Simulation summary

LDA gives NiAs-type CrSb a net spin moment of 1.4 μ_B/atom.
revPBE predicts that W6Mo (C2/m, monoclinic) has a D(E) averaged from about 0.2 eV below to about 0.2 eV above EF of 0.465 states/eV per atom.